Compound	System	Method	Remark	Result
isolated neutral Ta–Os atom pair	lowest electronic state found, unrestricted calculation	scalar-relativistic LDA	unlike r2SCAN's	difference between the numbers of majority- and minority-spin electrons at 0.6 Å 3; difference between the numbers of majority- and minority-spin electrons at 0.9 Å 1
isolated neutral Co–Cu atom pair	lowest electronic state found, unrestricted calculation	scalar-relativistic CCSD(T)	unlike r2SCAN's	difference between the numbers of majority- and minority-spin electrons at 0.5 Å 0.00; difference between the numbers of majority- and minority-spin electrons at 1.1 Å 2; difference between the numbers of majority- and minority-spin electrons at 1.3 Å 0.00
isolated neutral N–I atom pair	lowest electronic state found, unrestricted calculation	scalar-relativistic r2SCAN	-	difference between the numbers of majority- and minority-spin electrons at 1.1 Å 2; difference between the numbers of majority- and minority-spin electrons at 1.2 Å 2; difference between the numbers of majority- and minority-spin electrons at 1.3 Å 2; difference between the numbers of majority- and minority-spin electrons at 1.4 Å 2; difference between the numbers of majority- and minority-spin electrons at 1.5 Å 2; difference between the numbers of majority- and minority-spin electrons at 1.6 Å 2
isolated neutral Pd–Os atom pair	lowest electronic state found, unrestricted calculation	scalar-relativistic r2SCAN	spin-contaminated, so the true ground state's may differ	difference between the numbers of majority- and minority-spin electrons at 0.45 Å 2; difference between the numbers of majority- and minority-spin electrons at 0.7 Å 2